DFT results

| compound | symmetry | theory | permittivity at 633 nm (ε1) | permittivity at 633 nm (ε2) |
|---|---|---|---|---|
| Sc2Ru3Al2 | C2/m | r2SCAN | 5.7 | 26 |